Sc4ZrCu (space group P4/mmm) by SevenNet-l3i5 (machine-learned potential) (remark: without LO-TO splitting) -> highest-frequency Γ mode without LO–TO splitting 180 cm^-1
Ca$_{2}$Al$_{3}$ (space group #43) by PET-OMAD-S (machine-learned potential) (remark: without LO-TO splitting) -> highest-frequency Γ mode without LO–TO splitting 347 cm^-1
BaTi$_{2}$Ir$_{2}$ (space group #139) by DFT (r2SCAN) (remark: without LO-TO splitting) -> highest-frequency Γ mode without LO–TO splitting 294 cm^-1
EuAgSn$_{3}$ (space group #107) by DFT (r2SCAN) (remark: without LO-TO splitting) -> highest-frequency Γ mode without LO–TO splitting 178 cm^-1
PtB$_{2}$O$_{4}$ (space group #15) by SevenNet-l3i5 (machine-learned potential) (remark: without LO-TO splitting) -> highest-frequency Γ mode without LO–TO splitting 1086 cm^-1
SnSiO4 (space group I-4), at 5 GPa by DFT (PBEsol) (remark: without LO-TO splitting) -> highest-frequency Γ mode without LO–TO splitting 920 cm^-1
Li$_{3}$InAg$_{2}$At$_{6}$ (space group #157) by PET-MAD-S 1.6 (machine-learned potential) (remark: without LO-TO splitting) -> highest-frequency Γ mode without LO–TO splitting 257 cm^-1
In$_{2}$Al$_{5}$As$_{4}$Bi$_{3}$ (space group #160), +1.6% uniaxial strain along [1-100] by DFT (r2SCAN) (remark: without LO-TO splitting) -> highest-frequency Γ mode without LO–TO splitting 361 cm^-1
TaO2 (space group P-3m1) by DFT (LDA) (remark: without LO-TO splitting) -> highest-frequency Γ mode without LO–TO splitting 600 cm^-1
Al2CO (space group R-3m), +1% biaxial strain in the (11-20) plane by DFT (PBEsol) (remark: without LO-TO splitting) -> highest-frequency Γ mode without LO–TO splitting 741 cm^-1
ordered In$_{0.25}$Al$_{0.75}$Sb (space group #121), -2% biaxial strain in the (100) plane by DFT (PBEsol) (remark: without LO-TO splitting) -> highest-frequency Γ mode without LO–TO splitting 328 cm^-1
K$_{2}$CaCl$_{4}$ (space group #12), +1% biaxial strain in the (010) plane by DFT (PBEsol) (remark: without LO-TO splitting) -> highest-frequency Γ mode without LO–TO splitting 243 cm^-1